antiperovskite Ni3ZnC, +1.6% (001) biaxial strain
functional: DFT-PBEsol
lowest optical phonon at the zone centre (negative if imaginary): 137.4 cm⁻¹

Zr3Ga5 (space group Pmmm), on the lattice of Ti3Ga5
functional: DFT-r2SCAN
lowest optical phonon at the zone centre (negative if imaginary): 108.4 cm⁻¹